First-principles data

Within PBEsol, the orthorhombic Ge1 Hf1 Te4(110) surface (space group Cmc2₁) (d_slab = 3.8 Å) is found to have a surface energy per unit area of 0.46 J m-2.
Within PBEsol, the orthorhombic Ba1 Si1(001) surface (space group Cmcm) (d_slab = 10.2 Å) is found to have a surface energy per unit area of 0.64 J m-2.
Within RPBE, the orthorhombic Al3 As1 P2(100) surface (space group Pmn2₁) (d_slab = 7.9 Å) (remark: doubtful: it includes the strain energy of another functional's geometry) is found to have a surface energy per unit area of 0.71 J m-2.
the orthorhombic Ge2 Ni1 Ti1(100) surface (space group Pmn2₁) (d_slab = 5.8 Å) was studied in LDA (remark: doubtful: it includes the strain energy of another functional's geometry), where its surface energy per unit area equals 1.50 J m-2.
The (100) surface of Co2NiAl (space group I4/mmm) (7.0 Å film) was studied in PBEsol, where its surface energy per unit area equals 2.55 J m-2.
The (11-20) surface of TiMoN2 (space group P-6m2) (4.3 Å film) was studied in r2SCAN+rVV10 (remark: doubtful: it includes the strain energy of another functional's geometry), where its surface energy per unit area equals 3.20 J m-2.
the rhombohedral Cd1 Hg1 S5 Zn3(11-20) surface (space group R3m) (d_slab = 7.8 Å) was studied in PBEsol, where its surface energy per unit area equals 0.35 J m-2.
Within PBE, the orthorhombic ordered PdGe₀.₅Si₀.₅(010) surface (space group Pmc2₁) (d_slab = 12.3 Å) (remark: doubtful: it includes the strain energy of another functional's geometry) is found to have a surface energy per unit area of 1.43 J m-2.
the orthorhombic Cd4 S3 Se2 Zn1(100) surface (space group Imm2) (d_slab = 6.2 Å) was studied in LDA, where its surface energy per unit area equals 0.52 J m-2.
Within PBEsol, the rhombohedral C1 N1 Ti2(10-10) surface (space group R-3m) (d_slab = 3.5 Å) (remark: doubtful: it includes the strain energy of another functional's geometry) is found to have a surface energy per unit area of 3.01 J m-2.
The (001) surface of FeCoNi (space group P2/m) (6.1 Å film) was studied in vdW-DF (remark: doubtful: it includes the strain energy of another functional's geometry), where its surface energy per unit area equals 2.44 J m-2.
the rock-salt TiN(110) surface (d_slab = 5.9 Å) was studied in r²SCAN, where its surface energy per unit area equals 3.03 J m-2.
the cubic double perovskite Ba₂CaMoO₆(110) surface (d_slab = 9.0 Å) was studied in r²SCAN (remark: doubtful: it includes the strain energy of another functional's geometry), where its surface energy per unit area equals 1.05 J m-2.
The (11-20) surface of CuPt-ordered Ga2PAs (space group R3m) (6.0 Å film) was studied in revPBE, where its surface energy per unit area equals 0.58 J m-2.
the tetragonal N1 Nb1(110) surface (space group I4₁md) (d_slab = 6.1 Å) was studied in r²SCAN, where its surface energy per unit area equals 2.97 J m-2.
Within PBEsol, the (001) surface of rock-salt ScN (space group Fm-3m) (6.7 Å film) is found to have a surface energy per unit area of 1.36 J m-2.
Within PBE, the (001) surface of CdAl5 (space group P2/m) (7.2 Å film) is found to have a surface energy per unit area of 0.78 J m-2.
the monoclinic ordered Hf₀.₅Ti₀.₅Si(010) surface (space group P2₁/m) (d_slab = 5.6 Å) was studied in PBE, where its surface energy per unit area equals 1.82 J m-2.
Within SevenNet-0 (machine-learned potential), the rock-salt ZnO(001) surface (space group Fm-3m) (d_slab = 17.1 Å) is found to have a surface energy per unit area of 0.56 J m-2.
Within r²SCAN, the cubic Cu1 Y1(110) surface (space group Pm-3m) (d_slab = 12.1 Å) (remark: doubtful: it includes the strain energy of another functional's geometry) is found to have a surface energy per unit area of 1.16 J m-2.
the monoclinic Co3 Cu2 Ni1(100) surface (space group C2/m) (d_slab = 4.1 Å) was studied in SevenNet-0 (machine-learned potential), where its surface energy per unit area equals 1.56 J m-2.
Within MEAM (force field), the monoclinic Al4 Co3(001) surface (space group C2/m) (d_slab = 13.5 Å) is found to have a surface energy per unit area of 1.50 J m-2.
Within PBE+D3(BJ), the (110) facet of orthorhombic tridymite (SiO₂) (space group C222₁) (d_slab = 13.2 Å) (remark: doubtful: it includes the strain energy of another functional's geometry) is found to have a surface energy per unit area of 1.85 J m-2. Experimentally, SiO2 (phase not stated) has a mean surface energy of 0.287 J/m².
The (101) surface of CoNiSi4 (space group P4/mmm) (9.2 Å film) was studied in PBE (remark: doubtful: it includes the strain energy of another functional's geometry), where its surface energy per unit area equals 1.28 J m-2.